Calculated properties

formula	symmetry	system	theory	calculated lowest direct band-gap energy E_dir [eV]	experiment
orthorhombic RbAuS	Cmcm, No. 63	with the lattice vectors of CsAuS	r2SCAN	2.407	-
monoclinic GeSnS3Se	Pm, No. 6	-	GW (G0W0@HSE06)	1.723	-
rhombohedral RbBa2AgBr6	R3, No. 146	-	r2SCAN	3.753	-
SiC	P-6m2	-3% uniaxial strain along [0001], other dimensions held	GW (G0W0@r2SCAN)	2.687	unstrained SiC (3C, F-43m): smallest direct gap 5.8 eV (X5v-X1c critical point transition, assigned with band calculation, reflectivity)